We ran v2-sregTM on Hf4Zr2C3N3 [Pmm2] and found that its DOS near EF (about ±0.4 eV) is 0.245 states/eV per atom.
When Sn3TiSSe7 [Pm] is calculated with HSE06+D3(BJ), the theoretical gap between the highest occupied and lowest unoccupied levels is 0.082 eV.
When a freestanding sheet of ordered GaSe0.5S0.5 [R3m] (1 layer) is calculated with r2SCAN+D3(BJ), the harmonic mean of the directional hole effective masses is 3.128 m_e.
We ran r2SCAN meta-GGA on Fe(Co) (next to 9 Co and 3 Ru) in Ni3Co5Ru2 [P3m1] (20% Fe) (remark: doubtful) and found that its total spin magnetic moment of the cell is 11.99 μ_B.
We ran HSE06 hybrid DFT on Li(Pd) (site 1 of 3) in Pd4La3Ca3 [C2] (1 in 12) (remark: doubtful: it includes the strain energy of another functional's geometry) and found that its substitution energy E_sub is 2.1 eV.
When neutral Va(Co) in GaCoMo [I4mm] (27-atom cell, from the pure elements) is calculated with r2SCAN meta-GGA (remark: doubtful), the energy of formation is 1.0 eV.
We ran rev-vdW-DF2 on a freestanding sheet of Sn3TiS8 [P2/m] (1 layer) and found that its E_form is -0.6 eV per atom.
We ran SCAN+rVV10 on Ni3Ge [I4/mmm] (remark: doubtful: it includes the strain energy of another functional's geometry) and found that its E_form is -0.3 eV per atom. In experiments on Ni3Ge (Pm-3m), the formation enthalpy is -117 kJ/mol.